DFT results

compound & space group & system & measured & method & result \\
\hline
YSbSe₄ & #31 & - & - & r2SCAN+rVV10 & density 5.37 g/cm³; energy above competing phases 10 meV/atom; cohesive energy 4.03 eV/atom \\
Ni₆Ga₃GeAs₂ & #31 & - & - & r2SCAN meta-GGA & density 8.15 g/cm³; cohesive energy 4.16 eV/atom; states at Fermi level 0.296 per eV per atom \\
InVO₃ (indium vanadium oxide) & #186 & - & - & r2SCAN+U & density 5.98 g/cm³; energy above competing phases 91 meV/atom \\
Co3O2(TeO3) & P-1 & - & - & r2SCAN+U+rVV10 & density 6.14 g/cm³; energy above competing phases 92 meV/atom \\
Ag₂Hg₂GeO₅ & #5 & - & - & r2SCAN+rVV10 & density 8.48 g/cm³; energy above competing phases 31 meV/atom; cohesive energy 3.39 eV/atom \\
YNbF6 & P42/mcm & - & - & r2SCAN meta-GGA & density 4.67 g/cm³; energy above competing phases 126 meV/atom; cohesive energy 5.65 eV/atom \\
La₁₂Cu₅AlSi₃S₂₈ & #143 & - & - & rev-vdW-DF2 & density 4.63 g/cm³; energy above competing phases 26 meV/atom \\
RuSnSi2As5 & P21/c & - & - & r2SCAN+rVV10 & density 5.83 g/cm³; energy above competing phases 87 meV/atom; cohesive energy 4.05 eV/atom; states at Fermi level 0.10 per eV per atom \\
Sr₂YAlO₅ (strontium yttrium aluminum oxide) & #14 & - & - & r2SCAN meta-GGA & density 4.68 g/cm³; energy above competing phases 2 meV/atom; cohesive energy 6.21 eV/atom \\
MgCr(CO3)2 & P2/c & - & - & r2SCAN+U+rVV10 & density 3.40 g/cm³; energy above competing phases 83 meV/atom \\
Ba₃IrO₅ (barium iridium oxide) & #127 & - & - & r2SCAN meta-GGA & density 7.54 g/cm³; energy above competing phases 24 meV/atom; cohesive energy 5.32 eV/atom; states at Fermi level 0.24 per eV per atom \\
BeO (beryllium oxide) & #109 & - & BeO (P63mc): density 3 g/cm³ (fiber), cohesive energy 1175 kJ/mol (atomization energy of the solid, per formula unit) & r2SCAN meta-GGA & density 2.40 g/cm³; energy above competing phases 354 meV/atom; cohesive energy 5.94 eV/atom \\
K₃SrF₅ (potassium strontium fluoride) & #129 & - & - & r2SCAN meta-GGA & density 3.03 g/cm³; energy above competing phases 31 meV/atom; cohesive energy 4.31 eV/atom \\
YAsO₄ & #63 & - & YAsO4 (chernovite (zircon type), I41/amd): density 4.85 g/cm³ & r2SCAN meta-GGA & density 4.36 g/cm³; energy above competing phases 105 meV/atom; cohesive energy 5.57 eV/atom \\
Sc-Al-Bi compound ScAl₄Bi₄ & #6 & spin-unpolarized & - & r2SCAN+rVV10 & density 7.14 g/cm³; cohesive energy 3.43 eV/atom; states at Fermi level 0.287 per eV per atom \\
In₂Ge₂Te₅ & #11 & - & - & r2SCAN+rVV10 & density 5.94 g/cm³; energy above competing phases 40 meV/atom; cohesive energy 3.12 eV/atom \\
Eu₃Dy₂Si₃ (europium dysprosium silicide) & #127 & - & - & r2SCAN meta-GGA & density 6.65 g/cm³; energy above competing phases 33 meV/atom; states at Fermi level 0.54 per eV per atom \\
CoGaSe₃ (cobalt gallium selenide) & #12 & - & - & r2SCAN+rVV10 & density 6.18 g/cm³; energy above competing phases 105 meV/atom; cohesive energy 3.64 eV/atom; states at Fermi level 0.15 per eV per atom \\
Ni-Be compound NiBe₂ & #63 & - & - & r2SCAN meta-GGA & density 5.02 g/cm³; energy above competing phases 7 meV/atom; cohesive energy 4.42 eV/atom; states at Fermi level 0.24 per eV per atom \\
AlSb & F-43m & - & density 4.26 g/cm³ (300 K), cohesive energy 160 kcal/mol & r2SCAN meta-GGA & density 4.19 g/cm³; energy above competing phases -270 meV/atom; cohesive energy 3.34 eV/atom \\
SbTeSe & #12 & - & - & vdW-DF3-opt2 & density 6.08 g/cm³; energy above competing phases 69 meV/atom; states at Fermi level 0.27 per eV per atom \\
CuWO₃ (copper tungsten oxide) & #12 & spin-unpolarized & - & r2SCAN meta-GGA & density 7.29 g/cm³; cohesive energy 5.85 eV/atom; states at Fermi level 0.139 per eV per atom \\
Sn & #139 & spin-unpolarized & Sn (I41/amd): cohesive energy 303 kJ/mol, or 3.14 eV per atom (atomisation enthalpy); Sn (white tin (β, body-centred tetragonal), I41/amd): density 7.3 g/cm³ & r2SCAN+rVV10 & density 6.50 g/cm³; cohesive energy 3.35 eV/atom; states at Fermi level 0.482 per eV per atom \\
CeVF6 & C2/m & - & - & r2SCAN+U & density 3.49 g/cm³; energy above competing phases 74 meV/atom \\